DFT results

Within r2SCAN, an O atom (bonded to 2 In and 1 Zn; 3.47 Å from the defect) at an O vacancy (charge 0; the missing O was bonded to 3 In and 1 Ga; nearest metals In at 1.5 Å, Ga at 1.8 Å, In at 2.6 Å, In at 2.7 Å and Ga at 3.2 Å) in low-density amorphous structure of InGaZnO<sub>4</sub> at 5.53 grams per cubic centimetre (remark: not checked against measurements; a learned potential made the glass; includes a lasting rearrangement of the glass; with the core hole its sign may differ) is found to have an initial-state O 1s core-level binding energy shift relative to the O average in the defect-free film of -0.27 eV and a ΔE<sub>B</sub>(O 1s, initial state) with respect to the same site in the defect-free cell of 0.10 eV. An O atom (bonded to 2 In and 2 Ga; 2.82 Å from the defect) at an O vacancy holding one H (charge -1; as H on metal; the missing O was bonded to 3 In; nearest metals In at 1.7 Å, In at 1.9 Å, In at 2.4 Å, Ga at 3.4 Å and In at 3.4 Å) in a-In-Ga-O (cation ratio In:Ga = 1:1) was studied in r2SCAN (remark: not checked against measurements; a learned potential made the glass; metals trap two of the electrons, and in HSE06 such forms are almost never as stable as charge +1; without the cell's charged background, about 0.2 eV higher per unit of positive charge; with the core hole its sign may differ), where its initial-state O 1s core-level binding energy shift relative to the O average in the defect-free film equals 0.71 eV and its ΔE<sub>B</sub>(O 1s, initial state) with respect to the same site in the defect-free cell equals -0.04 eV. Within r2SCAN, an O atom (bonded to 2 In and 1 Ga; to 3 In and 1 Ga without the defect; 3.45 Å from the defect) at an O vacancy (charge 0; the missing O was bonded to 3 In and 1 Ga; nearest metals In at 1.9 Å, In at 2.2 Å, In at 2.5 Å, Ga at 3.1 Å and Ga at 3.5 Å) in amorphous In-Ga oxide (In:Ga = 3:1) (remark: not checked against measurements; a learned potential made the glass; it may ionize in a larger cell; includes a lasting rearrangement of the glass; with the core hole its sign may differ) is found to have an initial-state O 1s core-level binding energy shift relative to the O average in the defect-free film of -0.13 eV and a ΔE<sub>B</sub>(O 1s, initial state) with respect to the same site in the defect-free cell of -0.75 eV. Within r2SCAN, an O atom (bonded to 3 In and 1 Ga; 2.72 Å from the defect) at interstitial H (charge -1; as H on metal; nearest metals Ga at 1.8 Å, In at 2.0 Å, Zn at 2.4 Å, In at 2.5 Å and Ga at 2.8 Å) in amorphous 3:2:1 indium-gallium-zinc oxide (remark: not checked against measurements; a learned potential made the glass; usually not the lowest form at this charge; includes a lasting rearrangement of the glass; without the cell's charged background, about 0.2 eV higher per unit of positive charge; with the core hole its sign may differ) is found to have an initial-state O 1s core-level binding energy shift relative to the O average in the defect-free film of 0.03 eV and a ΔE<sub>B</sub>(O 1s, initial state) with respect to the same site in the defect-free cell of -0.28 eV. Within r2SCAN, an O atom (of a hydroxyl; neighbours Zn at 2.09 Å (which has 4 O), In at 2.20 Å (5 O), In at 2.33 Å (6 O); H at 0.984 Å; 0.98 Å from the defect) at interstitial H (charge -1; as a hydroxyl; nearest metals Zn at 2.3 Å, Zn at 2.5 Å, In at 2.8 Å, In at 2.8 Å and Zn at 2.9 Å) in amorphous 3:1:2 indium-gallium-zinc oxide (remark: not checked against measurements; a learned potential made the glass; it may ionize in a larger cell; metals trap two of the electrons, and in HSE06 such forms are almost never as stable as charge +1; without the cell's charged background, about 0.2 eV higher per unit of positive charge; with the core hole its sign may differ) is found to have an initial-state O 1s core-level binding energy shift relative to the O average in the defect-free film of 1.42 eV and a ΔE<sub>B</sub>(O 1s, initial state) with respect to the same site in the defect-free cell of 0.95 eV. Within r2SCAN, an O atom (bonded to 1 In and 3 Zn; 3.47 Å from the defect) at interstitial H (charge -1; as H on metal; nearest metals Zn at 1.6 Å, Zn at 1.8 Å, In at 2.9 Å, Zn at 3.0 Å and In at 3.3 Å) in amorphous 1:1:4 indium-gallium-zinc oxide (remark: not checked against measurements; a learned potential made the glass; usually not the lowest form at this charge; without the cell's charged background, about 0.2 eV higher per unit of positive charge; with the core hole its sign may differ) is found to have an initial-state O 1s core-level binding energy shift relative to the O average in the defect-free film of -0.34 eV and a ΔE<sub>B</sub>(O 1s, initial state) with respect to the same site in the defect-free cell of -0.04 eV. Within r2SCAN, an O atom (bonded to 2 In and 1 Zn; 2.84 Å from the defect) at an O vacancy (charge 0; the missing O was bonded to 2 In and 2 Zn; nearest metals Zn at 1.7 Å, In at 2.0 Å, In at 2.1 Å, Zn at 2.4 Å and In at 3.2 Å) in amorphous 1:1:2 indium-gallium-zinc oxide (remark: not checked against measurements; a learned potential made the glass; with the core hole its sign may differ) is found to have an initial-state O 1s core-level binding energy shift relative to the O average in the defect-free film of -0.20 eV and a ΔE<sub>B</sub>(O 1s, initial state) with respect to the same site in the defect-free cell of -0.04 eV. Within PBEsol on HSE06 geometries, the model's only O atom bonded to two Hf and one Si in the amorphous SiO2 on the channel's lower face in a stack of Hf<sub>0.5</sub>Zr<sub>0.5</sub>O<sub>2</sub>/SiO<sub>2</sub> bilayer on (001) silicon (remark: atoms' shifts narrowly missed their lab check; one small model of the interface; includes this model's interface dipole) is found to have an initial-state O 1s binding-energy shift (relative to the mean line inside the amorphous SiO2 on the channel's upper face) of 0.41 eV. An O atom (bonded to 3 In and 1 Zn; to 2 In and 2 Zn without the defect; 2.89 Å from the defect) at an O vacancy (charge +2; the missing O was bonded to 1 In and 3 Zn; nearest metals Zn at 1.8 Å, Zn at 2.7 Å, In at 3.1 Å, Zn at 3.5 Å and Ga at 3.6 Å) in amorphous 2:1:2 indium-gallium-zinc oxide was studied in r2SCAN (remark: not checked against measurements; a learned potential made the glass; includes a lasting rearrangement of the glass; without the cell's charged background, about 0.2 eV higher per unit of positive charge; with the core hole its sign may differ), where its initial-state O 1s core-level binding energy shift relative to the O average in the defect-free film equals 0.07 eV and its ΔE<sub>B</sub>(O 1s, initial state) with respect to the same site in the defect-free cell equals -0.12 eV. An O atom (bonded to 2 Ga and 1 Zn; 2.50 Å from the defect) at interstitial H (charge -1; as H on metal; nearest metals Ga at 1.6 Å, Zn at 1.8 Å, Ga at 3.0 Å, Ga at 3.3 Å and Zn at 3.4 Å) in amorphous 1:3:2 indium-gallium-zinc oxide was studied in r2SCAN (remark: not checked against measurements; a learned potential made the glass; usually not the lowest form at this charge; without the cell's charged background, about 0.2 eV higher per unit of positive charge; with the core hole its sign may differ), where its initial-state O 1s core-level binding energy shift relative to the O average in the defect-free film equals -0.35 eV and its ΔE<sub>B</sub>(O 1s, initial state) with respect to the same site in the defect-free cell equals -0.41 eV. Within r2SCAN, an O atom (bonded to 2 In, 1 Ga and 1 Zn; to 2 In and 1 Ga without the defect; 3.91 Å from the defect) at an O vacancy (charge +2; the missing O was bonded to 3 In and 1 Zn; nearest metals In at 2.2 Å, In at 2.6 Å, Zn at 2.7 Å, In at 2.7 Å and In at 3.3 Å) in amorphous 2:1:1 indium-gallium-zinc oxide (remark: not checked against measurements; a learned potential made the glass; includes a lasting rearrangement of the glass; without the cell's charged background, about 0.2 eV higher per unit of positive charge; with the core hole its sign may differ) is found to have an initial-state O 1s core-level binding energy shift relative to the O average in the defect-free film of 0.23 eV and a ΔE<sub>B</sub>(O 1s, initial state) with respect to the same site in the defect-free cell of 0.21 eV. An O atom (bonded to 2 In and 2 Zn; 3.79 Å from the defect) at interstitial H (charge +1; as a hydroxyl; nearest metals Zn at 2.2 Å, Zn at 2.3 Å, In at 2.7 Å, In at 2.8 Å and Zn at 2.9 Å) in amorphous In-Zn oxide (In:Zn = 1:3) was studied in r2SCAN (remark: not checked against measurements; a learned potential made the glass; without the cell's charged background, about 0.2 eV higher per unit of positive charge; with the core hole its sign may differ), where its initial-state O 1s core-level binding energy shift relative to the O average in the defect-free film equals 0.14 eV and its ΔE<sub>B</sub>(O 1s, initial state) with respect to the same site in the defect-free cell equals 0.08 eV.